corundum (Al₂O₃), C-La pair (C_{Al}–La_{Al}), charge -2, spin 1/2, about C1 symmetry, nucleus: Al with 6 O at 1.78 to 2.05 Å, 2.8 Å from the atom with the most spin | r²SCAN on HSE06 geometries (remark: the isotropic part lacks core polarization) | isotropic ²⁷Al HFCC: 37.0 MHz | axial part b of the aluminum-27 hyperfine interaction (A∥ = A_iso + 2b): 2.90 MHz
2H-AlN, C-Hf pair (C_{N}–Hf_{Al}), charge +1, spin 1/2, about C3v symmetry, nucleus: Al with 4 N at 1.89 to 1.90 Å, 2.87 Å from the atom with the most spin | PBEsol on HSE06 geometries (remark: the isotropic part lacks core polarization) | isotropic ²⁷Al HFCC: 12.0 MHz | axial part b of the aluminum-27 hyperfine interaction (A∥ = A_iso + 2b): 0.47 MHz